DFT results

PBEsol predicts that interstitial N next to a vacancy of Mo in Mo5Si3 (I4/mcm) (vacancy on the 16k Mo site, in a hole beside the vacant site) (remark: not checked against measurements) has a formation energy above that of the most favorable N site, at the Mo-rich extreme where the formation energy of a native defect falls to zero of 1.90 eV, a formation energy above that of the most favorable N site, at the Si-rich extreme where the formation energy of a native defect falls to zero of 0.72 eV and a ΔE_f relative to the most stable N site (midpoint chemical potentials) of 1.14 eV.